formula; system; method; remark; isotropic hyperfine constant A_iso of ¹¹⁵In [MHz]; principal hyperfine parameter A_ii of ¹¹⁵In (smallest in magnitude) [MHz]; intermediate-magnitude principal value of the ¹¹⁵In hyperfine tensor [MHz]; ¹¹⁵In A-tensor principal value (largest by absolute value) [MHz]
low-density amorphous structure of InGaZnO₄ at 5.53 grams per cubic centimetre; "In atom (neighbours O at 2.10, 2.12, 2.13 and 2.15 Å; nearest metal Ga at 3.08 Å; 2.22 Å from the defect) at an O vacancy holding one H (charge 0; as H on metal; the missing O was bonded to 2 In and 1 Ga; nearest metals In at 1.9 Å, Ga at 2.0 Å, In at 2.2 Å, Zn at 3.9 Å and Zn at 3.9 Å)"; r²SCAN; "not checked against measurements; a learned potential made the glass; this method's Ga and In couplings were 30 to 70% too small in two measured radicals; the isotropic part lacks core polarization; this form is never the stable one in HSE06"; 1781; 1718; 1724; 1901